OH-terminated α-cristobalite SiO2(101) bearing 4.9 single Si–OH groups per square nanometer, C atom (in C8H12HfNO2; bonded to H, 2 C and Hf; one of 5 alike) of the adsorbed product of the step O-Hf(C5H5)(NMe2)2* + HCOOH → O-Hf(C5H5)(NMe2)(O2CH)* + HNMe2 (earlier: HfCp(NMe2)3 binds at O-H and loses NMe2 as HNMe2), surface coverage 0.61 nm⁻² / r2SCAN+rVV10 (remark: the product may have lower forms) / bond length d(C-H) 1.08 Å / lower end of the C–C bond-length range 1.41 Å / C-C bond length (max) 1.42 Å / bond length d(C-Hf) 2.49 Å / perpendicular height above the outermost heavy atom of the adsorbate-free substrate 3.5 Å
hydroxylated monoclinic HfO2(-111) surface (2.3 terminal OH/nm², 2.3 bridging OH/nm²), C atom (bonded to 3 H and Al) of intact adsorbed AlMe2(OiPr), surface coverage 0.76 nm⁻² / r2SCAN+rVV10 / bond length d(C-H) 1.10 Å / bond length d(C-Al) 2.01 Å / perpendicular height above the outermost heavy atom of the adsorbate-free substrate 2.6 Å
uncovered (0001) face of ruthenium, C atom (in C5H4; bonded to H and 2 C, and to Ru of the surface; C-C 1.47 to 1.48 Å, C-surface Ru 2.10 Å; one of 2 alike) of the adsorbed product of the step C5H5* → C5H4* + H* (earlier: Cp is adsorbed alone), surface coverage 0.99 nm⁻² / r2SCAN+rVV10 (remark: the product may have lower forms) / bond length d(C-H) 1.08 Å / perpendicular height above the outermost heavy atom of the adsorbate-free substrate 2.0 Å